First-principles data

[HSE06] YScSi2O7 (space group C2/m, #12), random substitutional alloy: calculated VBM–CBM gap = 6.4 eV
[r²SCAN] Bi2NiCoO6 (space group P21/c, #14): calculated VBM–CBM gap = 0.0 eV
[HSE06] Bi0.25Gd0.75VO4 (space group I41/amd, #141), random substitutional alloy: calculated VBM–CBM gap = 4.2 eV
[HSE06] Sr2V0.375Sn0.625O4 (space group I4/mmm, #139), random substitutional alloy: calculated VBM–CBM gap = 2.9 eV
[r²SCAN+rVV10] CaLaRh (space group P3m1, #156): calculated VBM–CBM gap = 0.0 eV
[HSE06] Mg0.743Cd0.257Se (space group F-43m, #216), random substitutional alloy: calculated VBM–CBM gap = 3.0 eV
[HSE06] Sr0.125Ca0.875SnO3 (space group Pnma, #62), random substitutional alloy: calculated VBM–CBM gap = 4.1 eV
[HSE06] Cd0.875Sn0.125Se (space group P63mc), random alloy (remark: The cell didn't keep the structure that is given, since its atoms moved up to 0.9 Å from their sites, so its values are those of a distorted form): calculated VBM–CBM gap = 1.3 eV
[HSE06] Mg0.371Cd0.629Se (space group F-43m, #216), random substitutional alloy: calculated VBM–CBM gap = 2.2 eV
[HSE06] CuIn0.125Al0.875S2 (space group I-42d, #122), random substitutional alloy: calculated VBM–CBM gap = 2.7 eV
[HSE06] Cu2SiSe2.25S0.75 (space group Cc, #9), random substitutional alloy: calculated VBM–CBM gap = 1.6 eV
[HSE06] In2Si1.3Ge0.7O7 (space group C2/m, #12), random substitutional alloy: calculated VBM–CBM gap = 4.4 eV
[HSE06] SrCu0.75Ag0.25As (space group P63/mmc, #194), random substitutional alloy: calculated VBM–CBM gap = 0.7 eV
[HSE06] Cr0.125Mg0.875S (space group Fm-3m, #225), random substitutional alloy: calculated VBM–CBM gap = 2.1 eV
[HSE06] Cr0.25Sc0.75N (space group Fm-3m, #225), random substitutional alloy: calculated VBM–CBM gap = 1.3 eV
[HSE06] Zr0.114Hf0.886S2 (space group P-3m1, #164), random substitutional alloy: calculated VBM–CBM gap = 1.8 eV